Computed values

Q: What does HSE give for Tl3Na2I3Br2 in I4/mmm?
A: The calculated band gap is 2.9 eV.

Q: What does HSE give for Mg2VWO6 in P1?
A: The calculated band gap is 1.1 eV.

Q: What does HSE give for TiLi2Se3 in C2/m?
A: The calculated band gap is 1.2 eV.

Task: estimate the r²SCAN result for AlGa4IrY in P4/mmm.
Answer: calculated band gap 0.0 eV

Q: What does GW (G0W0 from r²SCAN) give for CrFeP in Pnma?
A: The calculated band gap is 0.5 eV.

Task: estimate the r²SCAN result for Au15Pd2Sr2 in R-3m.
Answer: calculated band gap 0.0 eV

Task: estimate the HSE result for CmBr3 in Cmcm.
Answer: calculated band gap 3.9 eV

Task: estimate the HSE result for KSbO3 in Fd-3m.
Answer: calculated band gap 3.1 eV

Task: estimate the HSE result for CrLiBO3 in P-1.
Answer: calculated band gap 3.7 eV

Q: What does r²SCAN give for PdRhSrGe2 in P4/nmm?
A: The calculated band gap is 0.0 eV.

Q: What does r²SCAN+rVV10 give for C24H24BN in I-42m?
A: The calculated band gap is 4.0 eV.

Q: What does HSE give for RbF4 in P1?
A: The calculated band gap is 3.8 eV.

Task: estimate the HSE result for SbNS2F6 in C2/m.
Answer: calculated band gap 3.4 eV

Q: What does HSE give for Nb4YS8 in P63/mmc?
A: The calculated band gap is 0.0 eV.

Q: What does HSE give for RbFeF4 in P4/mmm?
A: The calculated band gap is 4.9 eV.

Q: What does HSE give for NpCu2Cs2Se4 in C2/m?
A: The calculated band gap is 1.2 eV.

Q: What does r²SCAN give for Li2PaTiS4 in P2/m?
A: The calculated band gap is 0.0 eV.

Task: estimate the HSE result for GaIrCrTi in F-43m.
Answer: calculated band gap 0.0 eV

Task: estimate the HSE result for In2MnF4 in I4/mmm.
Answer: calculated band gap 3.1 eV

Q: What does r²SCAN give for Na2CO3 in P63/mmc?
A: The calculated band gap is 4.0 eV.

Q: What does r²SCAN+rVV10 give for SrCu2Sb2O4Se2 in I4/mmm?
A: The calculated band gap is 0.0 eV.

Q: What does HSE give for BaGe2F6 in C2/c?
A: The calculated band gap is 5.7 eV.

Q: What does GW (G0W0 from r²SCAN) give for Al2MgSe4 in R-3m?
A: The calculated band gap is 2.9 eV.

Q: What does HSE give for C8H8OS2 in P-1?
A: The calculated band gap is 2.7 eV.

Task: estimate the HSE result for orthorhombic LaFeO3 in Pnma.
Answer: calculated band gap 3.6 eV

Q: What does HSE give for ordered Ba0.125Sr0.875TiO3 in Pm-3m?
A: The calculated band gap is 3.3 eV.

Task: estimate the HSE result for TlNaRbF3 in P21/m.
Answer: calculated band gap 3.8 eV

Task: estimate the HSE result for ordered KIn0.5Ga0.5O2 in I-4.
Answer: calculated band gap 3.8 eV

Q: What does r²SCAN+rVV10 give for Ba2HOBr in P3m1?
A: The calculated band gap is 3.7 eV.

Q: What does HSE give for poitevinite (CuSO4·H2O)?
A: The calculated band gap is 4.2 eV.

Task: estimate the HSE result for BiKF6 in P42/mcm.
Answer: calculated band gap 5.3 eV

Task: estimate the HSE result for HfZrS4 in C2/m.
Answer: calculated band gap 1.6 eV